| Compound | Space group | Functional | Remark | Conduction-band effective mass [m_0] |
|---|---|---|---|---|
| In4SiO8 | C2/m | r2SCAN | - | 0.25 |
| rhombohedral In3Al4Sb7 | R3m | r2SCAN+D3(BJ)-ATM | doubtful | 0.08 |
| orthorhombic ordered Ba0.5Sr0.5HfO3 | Imm2 | MS2 | - | 0.59 |
| monoclinic MgHg2S3 | Cc | r2SCAN | - | 0.14 |
| tetragonal NaInGeO4 | I-4 | PBEsol | - | 0.41 |
| trigonal Ba2SCl2 | P-3m1 | TASK | - | 0.66 |
| rhombohedral ordered Ga0.25Al0.75P0.75Sb0.25 | R3m | LDA | - | 0.22 |
| CsLiMnTe2 | I-4m2 | PBEsol+U | not the ground state | 0.68 |
| ZnIn2HfO6 | R3 | PBEsol | - | 0.27 |
| cubic NaAg2AlF6 | Fm-3m | PBEsol | - | 0.46 |
| MgTl2ZnF6 | Fm-3m | HISS+SOC | - | 0.46 |
| BaHBrCl | Pm | PBEsol | doubtful | 0.58 |
| RbKNa2Se2 | P4mm | PBEsol | - | 0.24 |
| B3N2P | I-4m2 | LDA | - | 0.42 |
| orthorhombic LiMgAuSe2 | Pccm | r2SCAN+D3(BJ)+SOC | - | 0.59 |
| Mg4HgSe2Te3 | Imm2 | PBEsol+U | - | 0.13 |
| rhombohedral NaAsS2 | R-3m | mBEEF | - | 0.27 |
| BeZnBr4 | I222 | r2SCAN+D3(BJ) | - | 0.44 |
| cubic NaAg3HfSe4 | P-43m | LDA | - | 0.23 |
| Al3GaTe6 | P1 | PBEsol | - | 0.30 |
| monoclinic ordered Al0.75Ga0.25As0.5Sb0.5 | C2 | r2SCAN | - | 0.17 |
| Cu2CdI4 | I-42m | LDA | - | 0.19 |
| orthorhombic AuGaSSe | I212121 | HISS | - | 0.12 |
| rhombohedral Ca3MoO6 | R3 | r2SCAN | doubtful | 2.62 |
| monoclinic ScNbO4 | C2/c | r2SCAN | - | 1.55 |
| CaSiAs2 | I-42d | PBEsol | - | 0.45 |
| Na3InI6 | R-3 | r2SCAN | - | 0.60 |
| Cs2Mg2Au2SeS3 | Cm | TASK | - | 0.48 |
| triclinic Co4Sb3AsS4 | P1 | MS1 | - | 2.34 |
| monoclinic ScGaSe2O6F2 | Pm | OFR2 | - | 0.71 |
| trigonal CaMg2As2O8 | P-3 | r2SCAN | - | 0.47 |
| Y2LuF3Br6 | C2/m | HSE06+D3(BJ) | - | 0.66 |